Simulation summary

compound; symmetry; system; method; calculated band gap Eg [eV]
Pt5NiGeSi2; Amm2; -; HSE06 hybrid DFT; 0.00
WRu4Al3(100) slab; I4/mmm; 4.2 Å thick film; r2SCAN meta-GGA; 0.00
ordered Bi2Se0.5Te2.5; P2/m; -; r²SCAN+D4; 0.63
Cd2Zn4S2TeSe3; Cm; -; DFT (PBEsol); 0.77